{"compound": "bare Si(100), with buckled dimers (p(2×2))", "system": "N atom (bonded to 2 C and Hf) of intact adsorbed HfCp(NMe2)3, coverage 0.85 per nm²", "method": "r2SCAN+rVV10", "remark": "partly dissociated, with a bond stretched by over 18%", "bonded N–C distance [Å]": 1.46, "bonded N–Hf distance [Å]": 2.06, "height above the topmost non-hydrogen atom of the adsorbate-free surface [Å]": 3.1}
{"compound": "C at the coincidence interface of Mo(110) with Ta-terminated WC-type TaN(0001)", "system": "one solute atom per 1.05 nm², matched at 15:14 surface cells, rotated by 0.4°, TaN strained by 1.4% and -0.7%", "method": "r²SCAN", "remark": "this method missed its lab check; an idealized interface, with no sites tried inside the TaN; the host has moments that may be an artifact", "change in Griffith work of interfacial separation per solute atom (Rice-Wang, negative if embrittling), solute on the molybdenum fracture surface [eV]": 0.62, "areal change in interface separation energy caused by the solute, solute left on the Mo surface [J m-2]": 0.09}
{"compound": "Cu2O(100) with 5.6 bridging OH per nm² (a model of copper's native oxide)", "system": "bis(ethylcyclopentadienyl)ruthenium adsorbed on a full inhibitor layer of acetylacetone (enol) (bound by Hacac + OH* → C5H7O2* + H2O; 2.8 per nm²), 1.43 nm² cell", "method": "optB88-vdW//r2SCAN+rVV10", "remark": "not checked against measurements", "adsorption energy of the intact molecule, negative when bound [eV]": -0.83}
{"compound": "Ta(HF)N_ad on N-term. ε-TaN(10-11)", "method": "rev-vdW-DF2", "remark": "some starts fell apart, so it may be short-lived", "shortest adsorbate-to-substrate Ta–N bond distance [Å]": 2.04, "nearest-neighbour distance from adsorbate Ta to surface Ta [Å]": 2.82, "shortest adsorbate-to-substrate N–Ta bond distance [Å]": 2.02, "d_Ta–F of the adsorbed species [Å]": 2.29, "d_F–H of the adsorbed species [Å]": 1.02, "d_Ta–N of the adsorbed species [Å]": 1.90}
{"compound": "RuAl", "space_group": "Pm-3m", "system": "Si on Al's site", "method": "PBEsol + defect scattering theory", "remark": "not checked against measurements", "residual resistivity per atomic percent in the dilute limit [μΩ cm per at.%]": 0.473}
{"compound": "O-vacancy defect near the interface of an amorphous Al2O3 film on amorphous In3GaZn2O8", "system": "1.7 Å into the amorphous In3GaZn2O8 from interface 2, total charge +1, reaction: H in the O vacancy → the vacancy + H on a nearby anion", "method": "HSE06", "remark": "one path at one site in one model; not checked against measurements", "Ea (forward) [eV]": 1.65, "reverse reaction barrier [eV]": 1.75, "reaction energy [eV]": -0.09}
{"compound": "silica", "system": "Si primary knock-on atom (PKA), α-quartz structure, bonded to 4 O, 180-atom cell at 0 K, kicked about 3° off the line of one of its bonds, away from that neighbour, 66° from pointing at a bonded neighbour, 68° from the c axis, on a line that passes 1.4 Å from the Si atom 4.7 Å ahead", "method": "r2SCAN molecular dynamics", "maximum displacement of the primary knock-on atom after a recoil of 11.9 eV [Å]": 1.86, "maximum displacement of the primary knock-on atom after a recoil of 14.3 eV [Å]": 2.03, "maximum displacement of the primary knock-on atom after a recoil of 17.2 eV [Å]": 2.24, "maximum displacement of the primary knock-on atom after a recoil of 20.6 eV [Å]": 2.52, "maximum displacement of the primary knock-on atom after a recoil of 24.8 eV [Å]": 2.93, "maximum displacement of the primary knock-on atom after a recoil of 29.7 eV [Å]": 3.50}
{"compound": "Si dangling bond with two Ge back bonds and one Si back bond near the interface between a HfO2/SiO2 stack and Si0.75Ge0.25(001) strained to the Si lattice constant", "system": "0.6 Å into the Si0.75Ge0.25 from interface 4, the lower (001) face of Si0.75Ge0.25 against SiO2, total charge 0, reaction: Si• + HF → Si-F + H", "method": "r2SCAN+rVV10", "remark": "one path at one site in one model; a route with other bond changes is lower; the released atom ends up bonded, not free; not checked against measurements", "saddle-point energy relative to the neutral dangling bond and HF at infinite separation [eV]": 1.19}